Computed values

We ran ωB97M-V//ωB97X-D3(BJ) on the gas-phase dissociative ionization e⁻ + BH2(CO) → BH2 + CO⁺ + 2 e⁻ (remark: not checked against measurements; unsure, as CCSD(T) disagrees) and found that its Eth (thermochemical, 0 K) is 16.49 eV. We ran r²SCAN+rVV10 on the reaction Si-H* + SiPh(OMe)3 → Si-SiPh(OMe)2* + MeOH (ligand exchange on a hydrogen-ended surface) on Si(100)-(2×1), with one H on each dimer atom (1.18 nm² cell) and found that its d(H–O) at the TS (bond formed) is 1.00 angstrom, its d(Si–Si) at the TS (bond formed) is 2.95 angstrom, its TS bond length of the Si–H bond that is cleaved is 2.22 angstrom, its TS bond length of the Si–O bond that is cleaved is 1.79 angstrom and its lower bound on the magnitude of the imaginary frequency at the transition state is 95 cm^-1. We ran DD-PBE0 on an O vacancy in amorphous InGaZnO4 of low density (5.24 g/cm³) (168-atom sample no. 6) (remark: a learned potential made the glass; not checked against measurements; corrected for the glass's own relaxation) and found that its percolation threshold energy for long-range hopping above the most stable site, charge state +2 is 1.94 eV. When a polar o-phase (Pca21) Hf0.5Zr0.5O2 (001) film with 6 layers of metal ions and vacuum on both sides (polar direction c, Hf/Zr/Hf/Zr plane sequence, per 26 Å² cell the positive face gains 1 Cl⁻ and the negative face an equal number of H⁺) is calculated with one-shot HSE06 on r²SCAN+rVV10 orbitals and geometries (remark: not checked against measurements; sensitive to the arrangement of H; the k-mesh can miss a band edge), the ionization potential of the positively poled surface is 7.56 eV, the ionisation potential at the negatively polarised face is 7.14 eV, the EA of the positively polarized surface is 2.86 eV, the depth of the conduction band minimum below the vacuum level of the negative polar face is 2.44 eV and the theoretical band gap (counting any surface states) is 4.70 eV.